DFT results

Compound & Space group & Case & Theory & Remark & Result \\
\hline
beta-Ga₂O₃ & - & Ir(Ga) center, charge +1, spin 1/2, on the Ga site with 6 O at a mean 2.00 Å, about Cs symmetry, nucleus: Ga with 6 O at 1.92 to 2.10 Å, 3.1 Å from the atom with the most spin, mean of 2 alike & HSE06 & - & quadrupole coupling eQVzz/h of ⁶⁹Ga 11.7 MHz; field-gradient asymmetry η 0.14; net spin on the atom (in its Voronoi cell) -0.001 electrons \\
wurtzite GaN & P6₃mc & Auᵢ center, charge 0, spin 1/2, about C1 symmetry, nucleus: Ga with 2 N at 1.90 to 1.91 Å, 1 Au at 2.29 Å and 3 Ga at 2.50 to 2.72 Å, part of the defect and with the most spin & r2SCAN on HSE06 geometries & - & quadrupole coupling eQVzz/h of ⁶⁹Ga -39.3 MHz; net spin on the atom (in its Voronoi cell) 0.375 electrons \\
alpha-Al₂O₃ & R-3c & Zr(Al)–Ga(Al) pair, charge 0, spin 1/2, about C1 symmetry, nucleus: Ga with 6 O at 1.89 to 2.08 Å, part of the defect, 2.85 Å from the atom with the most spin & DD-PBE0 on HSE06 geometries & this charge is never the stable one & quadrupole coupling eQVzz/h of ⁶⁹Ga 13.7 MHz; net spin on the atom (in its Voronoi cell) 0.002 electrons \\
wurtzite AlN & - & Zr(Al)–Ga(Al) pair, charge 0, spin 1/2, about Cs symmetry, nucleus: Ga with 4 N at 1.92 to 1.96 Å, part of the defect, 3.32 Å from the atom with the most spin & DD-PBE0 on HSE06 geometries & - & quadrupole coupling eQVzz/h of ⁶⁹Ga -8.65 MHz; net spin on the atom (in its Voronoi cell) 0.015 electrons \\